Simulation summary

r2SCAN+rVV10 gives Ni2Cr2Se5 in P21/m, #11 a theoretical band gap of 0.00 eV.
r2SCAN+rVV10 predicts that Bi2VTe5 in Pm, #6 has a theoretical least direct gap of 0.34 eV.
r2SCAN+rVV10 gives Ca2PbSnTeSe3 in Cm, #8 a density of 5.54 g/cm³, an energy above competing phases of 111 meV/atom and a cohesive energy of 4.00 eV/atom.
r2SCAN+U predicts that Ni3Fe2TiO8 in P2, #3 has a volume of 10.6 Å³ per atom.
r²SCAN gives the (30-31) face of MnFe6Ga in P-6m2, #187 a surface energy of 2.05 J/m².
r²SCAN gives Sr3YSb3 in R3 (no spin) a volume of 33.6 Å³ per atom.
r2SCAN+rVV10 predicts that Fe2SeS2 in P-1, #2 has a theoretical band gap of 0.00 eV.
r2SCAN+rVV10 gives VSnAs2 in P-1, #2 a volume of 20.5 Å³ per atom.